Task: estimate the r²SCAN+rVV10 result for GeInSbS4 (R3m) (remark: doubtful: the gap is so narrow that the bands may be inverted).
Answer: hole effective mass m$_h$* harmonically averaged over directions 0.598 m0

Task: estimate the DFT-PBEsol result for spinel cobalt rhodium oxide (+2% biaxial strain in the (001) plane) (remark: doubtful: the gap is so narrow that the bands may be inverted).
Answer: hole effective mass m$_h$* harmonically averaged over directions 1.238 m0